Calculated properties

We ran DFT-PBEsol on intermetallic MoAg in P-6m2 (cell parameters taken from CoAg) and found that its average nearest-neighbor distance ⟨d_NN⟩ is 2.669 angstrom and its mean bond length between the Mo site and its 12 nearest neighbours is 2.692 angstrom. When Fe in Im-3m (under biaxial strain of +1.6% in the (001) plane, other dimensions fixed) is calculated with DFT (LDA), the average nearest-neighbor distance ⟨d_NN⟩ is 2.408 angstrom, the min. Fe–1NN distance is 2.408 angstrom and the maximum distance from Fe to its first-shell neighbors is 2.408 angstrom. We ran DFT-PBEsol on SbBN2 in R3m (under biaxial strain of -2.4% in the (0001) plane, other dimensions fixed) and found that its average nearest-neighbor distance ⟨d_NN⟩ is 1.715 angstrom, its min. B–1NN distance is 1.536 angstrom and its maximum distance from B to its first-shell neighbors is 1.673 angstrom. We ran DFT (r2SCAN) on an atomically thin sheet of As2Te3 (isotropic in-plane strain of +4.8%) and found that its average nearest-neighbor distance ⟨d_NN⟩ is 2.697 angstrom, its separation of the outermost nuclei along the surface normal is 5.811 angstrom, its min. As–1NN distance is 2.595 angstrom and its maximum distance from As to its first-shell neighbors is 2.998 angstrom. When intermetallic Au2AgSn in P-6m2 (under biaxial strain of +1.6% in the (0001) plane, other dimensions fixed) is calculated with DFT (r2SCAN), the average nearest-neighbor distance ⟨d_NN⟩ is 2.797 angstrom, the min. Sn–1NN distance is 2.867 angstrom and the maximum distance from Sn to its first-shell neighbors is 2.867 angstrom. We ran DFT-PBEsol on intermetallic V2Al5 in P4/mbm (+1% strain along [100], no Poisson relaxation) and found that its average nearest-neighbor distance ⟨d_NN⟩ is 2.674 angstrom, its min. Al–1NN distance is 2.652 angstrom and its maximum distance from Al to its first-shell neighbors is 2.938 angstrom. When ScLaBiAlO6 in R3 (on the lattice of ScLaBiFeO6) is calculated with DFT-PBEsol, the average nearest-neighbor distance ⟨d_NN⟩ is 2.062 angstrom and the mean bond length between the Al site and its 6 nearest neighbours is 1.965 angstrom. When ordered Ni3Ge0.5Si0.5 in P4/mmm (+2% strain along [001], no Poisson relaxation) is calculated with DFT-PBE, the average nearest-neighbor distance ⟨d_NN⟩ is 2.496 angstrom, the min. Si–1NN distance is 2.492 angstrom and the maximum distance from Si to its first-shell neighbors is 2.505 angstrom. We ran DFT-PBEsol on PtNiGeSi in Pmc21 (+1.5% shear strain between [001] and [100]) and found that its average nearest-neighbor distance ⟨d_NN⟩ is 2.338 angstrom, its min. Pt–1NN distance is 2.357 angstrom and its maximum distance from Pt to its first-shell neighbors is 2.853 angstrom. When an atomically thin sheet of SnTe (tin telluride) is calculated with DFT-PBE, the average nearest-neighbor distance ⟨d_NN⟩ is 2.933 angstrom, the separation of the outermost nuclei along the surface normal is 3.173 angstrom, the cell parameter a is 4.549 angstrom, the lattice constant b is 4.601 angstrom and the mean bond length between the Te site and its 5 nearest neighbours is 3.184 angstrom. We ran DFT-PBE on Li2Ag3In3 in Cm (+3% biaxial strain in the (001) plane, other dimensions held) and found that its average nearest-neighbor distance ⟨d_NN⟩ is 2.898 angstrom, its min. In–1NN distance is 2.847 angstrom and its maximum distance from In to its first-shell neighbors is 3.364 angstrom. We ran DFT-PBE on ZnS in P3m1 (+6.75% shear strain between [1-100] and [11-20]) and found that its average nearest-neighbor distance ⟨d_NN⟩ is 2.343 angstrom, its min. Zn–1NN distance is 2.341 angstrom and its maximum distance from Zn to its first-shell neighbors is 2.380 angstrom. We ran DFT-PBEsol on beta-MoSi2 (+2.4% strain along [1-100], no Poisson relaxation) and found that its average nearest-neighbor distance ⟨d_NN⟩ is 2.557 angstrom, its min. Mo–1NN distance is 2.567 angstrom and its maximum distance from Mo to its first-shell neighbors is 2.730 angstrom. We ran DFT-PBEsol on intermetallic Ag5NiSn2 in Pmm2 (strained +4.5% in shear between [001] and [010]) and found that its average nearest-neighbor distance ⟨d_NN⟩ is 2.786 angstrom, its min. Ag–1NN distance is 2.794 angstrom and its maximum distance from Ag to its first-shell neighbors is 3.102 angstrom. When ordered Mg0.5Zn0.5Se in R-3m (+2% strain along [0001], no Poisson relaxation) is calculated with DFT-PBE, the average nearest-neighbor distance ⟨d_NN⟩ is 2.724 angstrom, the min. Se–1NN distance is 2.709 angstrom and the maximum distance from Se to its first-shell neighbors is 2.771 angstrom. When La2PdO4 (lanthanum palladium oxide) in Cmce (cell parameters taken from La2CuO4) is calculated with DFT-PBE, the average nearest-neighbor distance ⟨d_NN⟩ is 2.112 angstrom and the mean bond length between the Pd site and its 4 nearest neighbours is 1.998 angstrom. We ran PBE+D3(BJ) on VTaSe4 (vanadium tantalum selenide) in P-6m2 (under biaxial strain of +1.6% in the (0001) plane, other dimensions fixed) and found that its average nearest-neighbor distance ⟨d_NN⟩ is 2.556 angstrom, its min. Se–1NN distance is 2.516 angstrom and its maximum distance from Se to its first-shell neighbors is 2.596 angstrom. When InAlNSb in P3m1 (strained +4.5% in shear between [11-20] and [1-100]) is calculated with DFT-PBEsol, the average nearest-neighbor distance ⟨d_NN⟩ is 2.146 angstrom, the min. N–1NN distance is 1.862 angstrom and the maximum distance from N to its first-shell neighbors is 1.862 angstrom. When In2O3 (indium oxide) in Ia-3 (cell parameters taken from Gd2O3) is calculated with DFT-PBEsol, the average nearest-neighbor distance ⟨d_NN⟩ is 2.257 angstrom and the mean bond length between the In site and its 6 nearest neighbours is 2.301 angstrom. We ran DFT-PBE on Y2O3 in R-3c (-2.4% biaxial strain in the (11-20) plane, other dimensions held) and found that its average nearest-neighbor distance ⟨d_NN⟩ is 2.204 angstrom, its min. O–1NN distance is 2.204 angstrom and its maximum distance from O to its first-shell neighbors is 2.340 angstrom. When Ti4MoN5 (titanium molybdenum nitride) in C2/m (under biaxial strain of -3% in the (001) plane, other dimensions fixed) is calculated with DFT-PBEsol, the average nearest-neighbor distance ⟨d_NN⟩ is 2.041 angstrom, the min. Ti–1NN distance is 2.018 angstrom and the maximum distance from Ti to its first-shell neighbors is 2.154 angstrom. We ran DFT-PBE on Ga3PSb2 in P3m1 (cell parameters taken from Ga3AsSb2) and found that its average nearest-neighbor distance ⟨d_NN⟩ is 2.565 angstrom and its mean bond length between the P site and its 4 nearest neighbours is 2.535 angstrom. We ran DFT-PBEsol on FeSi-type RuSi in P213 (under biaxial strain of +3.6% in the (001) plane, other dimensions fixed) and found that its average nearest-neighbor distance ⟨d_NN⟩ is 2.410 angstrom, its min. Ru–1NN distance is 2.410 angstrom and its maximum distance from Ru to its first-shell neighbors is 2.956 angstrom. When intermetallic PtCu3Al4 in P4/mmm (under biaxial strain of +3% in the (001) plane, other dimensions fixed) is calculated with DFT-PBEsol, the average nearest-neighbor distance ⟨d_NN⟩ is 2.645 angstrom, the min. Pt–1NN distance is 2.673 angstrom and the maximum distance from Pt to its first-shell neighbors is 3.185 angstrom.